PtCu4 (I4/m) by r2SCAN+SOC (remark: doubtful: it includes the strain energy of another functional's geometry) → E_f -0.1 eV/atom
InLuYF7 (Amm2), on the lattice of LuScInF7 by DFT-r2SCAN (remark: without LO-TO splitting) → ω_max(Γ) 585 cm^-1
Be4MgS2Se3 (Imm2) by PBE0-1/3 → calculated VBM–CBM gap 4.7 eV
InKO2 (R3m) by MACE-MPA-0 (machine-learned potential) → E_f -1.7 eV/atom
Ra2SrCaBr8 (C2/m) by DFT-PBEsol → static ε_r 13
TiLu2MgO6 (R-3) by PET-OMAD-S (machine-learned potential) → volume 12 Å3/atom
ZnAu2Ba2 (Immm) by PET-OMat-S (machine-learned potential) (remark: without LO-TO splitting) → ω_max(Γ) 158 cm^-1
Re2WO8 (P-3m1) by r2SCAN+rVV10 (remark: doubtful) → average nearest-neighbor distance at the 4-coordinate Re site 1.776 Å
BaCsAs (P4/nmm) by PET-OMAD-S (machine-learned potential) → bulk modulus K 14 GPa
SnSrSSe (Pmm2) by DFT (LDA) → bulk modulus K 48 GPa
Zr3HfCl8 (R3m) by r2SCAN+rVV10 (remark: doubtful: it includes the strain energy of another functional's geometry) → E_f -2.0 eV/atom
CsNaSeF6 (P312), -2% biaxial strain in the (0001) plane by DFT-r2SCAN (remark: without LO-TO splitting) → ω_max(Γ) 528 cm^-1
B1 AlP by optB88-vdW → volume 16 Å3/atom
MoV4 (R-3m), at 8 GPa by DFT-HSE06 → DOS within ~0.2 eV of E_F 0.956 states/eV per atom
ZnCoMn2 (P4mm), -1.5% biaxial strain in the (100) plane by DFT-PBEsol (remark: doubtful) → net spin moment 0.4 μ_B/atom
Li2CaSiS4 (I-42m) by DFT-r2SCAN (remark: without LO-TO splitting) → ω_max(Γ) 522 cm^-1
PtCuScMg (P4mm) by DFT-PBEsol → ρ_0 × λ (∥ c) 8.456 10⁻¹⁶ Ω m²
Ti2Hf2CN3 (Pmm2) by DFT-HSE06 → DOS within ~0.2 eV of E_F 0.293 states/eV per atom
zinc-blende SiGe, +2.4% biaxial strain in the (110) plane by TPSSh → calculated VBM–CBM gap 0.9 eV; vs measured: Si0.5Ge0.5 (alloy, amorphous): optical gap = 1.45 eV (film, hydrogenated a-Si,Ge:H, about 50 at.% Ge, glow discharge, Tauc plot)
B2 MnNi (Pm-3m), -1.6% uniaxial strain along [110] by DFT-PBEsol (remark: without LO-TO splitting) → ω_max(Γ) 264 cm^-1
Pd3S2 (R32) by HISS → DOS within ~0.2 eV of E_F 0.278 states/eV per atom
Cs2PbF6 (P-3m1), at 1.5 GPa by DFT-HSE06 → calculated direct band gap 5.915 eV
Zn3MgS4 (Pm) by DFT-r2SCAN → minimum optical phonon frequency ω_min at the Γ point (imaginary modes negative) 69.20 cm^-1, orientationally averaged electronic relative permittivity ε_r,∞ 4.942, n_∞ (orientational average) 2.223
Cu2Zr3 (I4/mmm) by DFT-r2SCAN → E_f -0.1 eV/atom
PtTiSc2N (P4/mmm) by DFT (LDA) → DOS within ~0.2 eV of E_F 0.890 states/eV per atom
CdMgSeTe (I212121) by DFT (LDA) → electron effective mass 0.13 m_0
NbLuMg2O6 (R3) by DFT-PBEsol → volume 11 Å3/atom
HgLi2SiSe2Te2 (Fmm2) by PBEsol+D3(BJ) (remark: without LO-TO splitting) → ω_max(Γ) 448 cm^-1
HfTi2SiC4 (P3m1), +0.8% biaxial strain in the (0001) plane by PET-OMat-S+D3(BJ) (machine-learned potential) → volume 13 Å3/atom
AlIn3NP3 (Cm), +3.6% shear strain between [100] and [010] by DFT-PBEsol → strain energy 2.482 meV/atom, shear stress 1.049 GPa
Sn3Rh2Si (Fmm2) by PET-OMat-S (machine-learned potential) → E_f -0.3 eV/atom
MgPbSSe (P-6m2) by DFT (LDA) → directionally averaged hole effective mass (harmonic mean) 0.288 m_0, shear modulus (VRH average) 28.18 GPa, E_VRH 73.96 GPa, c11 91.60 GPa, c12 47.62 GPa